{"compound": "Si2CN4", "space_group": "No. 41", "system": "W substituting for C", "method": "DD-RSH-CAM", "dNN(W–N) at q = +2 [Å]": 1.71, "W off-site displacement, q = +2 [Å]": 1.20, "dNN(W–N) at q = +1 [Å]": 1.73, "W off-site displacement, q = +1 [Å]": 1.15, "dNN(W–N) at q = -1 [Å]": 1.76, "W off-site displacement, q = -1 [Å]": 1.21}